Simulation summary

## Cu₂Al₂S₂TeSe (P1, #1)
DFT (r2SCAN) results
E_f: -0.76 eV per atom

## Ba2Cd3AuGe4 (C222)
DFT (r2SCAN) results
D_calc: 7.499 g cm⁻³
mean nearest-neighbor separation: 2.831 Å
cell length a: 6.602 Å
lattice constant b: 11.19 Å
cell parameter along the c axis: 6.593 Å
Au-site bond length averaged over the 4 nearest neighbours: 2.744 Å

## Ca₂PtFeN (P4/mmm, #123)
hybrid DFT (HSE06) results
average DOS within approximately ±0.4 eV of the Fermi level: 0.165 states/eV per atom
degree of spin polarisation around E_F: -43.93 %
maximum local spin moment: 2.963 μB

## Ga₂Al₅P₄Sb₃ (R3m, #160), +4.5% biaxial strain in (11-20), no Poisson relaxation
r2SCAN+rVV10 results
E_strained − E_unstrained: 48.04 meV per atom
average in-plane stress (tensile positive): 6.496 GPa

## Sc₄InAlN₆ (C2/m, #12)
DFT-PBEsol results
remark: without LO-TO splitting
highest Γ-point phonon frequency: 640 cm-1

## V₂CrS₆ (P-31m, #162)
MS1 results
magnetic moment per atom: 0.45 μ_B/atom

## Ag₈CuNi (Cmmm, #65), biaxially strained by +3% in the (001) plane
DFT (r2SCAN) results
min. optical phonon freq. at Γ (imag. as negative): 51.20 cm-1

## In₂SnTe (I-42d, #122)
DFT (r2SCAN) results
D_calc: 5.406 g cm⁻³
mean nearest-neighbor separation: 2.837 Å
cell length a: 6.606 Å
cell parameter along the c axis: 13.40 Å
Te-site bond length averaged over the 4 nearest neighbours: 2.955 Å